Calculated properties

Calculations on LiMn3Br8 (R-3m) with r2SCAN+U+rVV10 yield a Mn atomic magnetic moment μ(Mn) of 4.42 Bohr magnetons.
With r2SCAN+U, we obtain for Rb4LiPu3O12 (I4/m) a minimum Pu–O interatomic distance of 1.85 Å, a minimum Li–O interatomic distance of 2.41 Å and a minimum Rb–O interatomic distance of 3.03 Å.
Calculations on YMg2Cu2 (I4/mmm) with r2SCAN meta-GGA yield a ΔE_f of -0.1 eV atom⁻¹.
Calculations on ordered Sr0.5Ca0.5Au2In (R-3m) with r2SCAN meta-GGA yield a real part of the dielectric function at 633 nm of -12 and an imaginary part of the dielectric function at 633 nm of 7.7.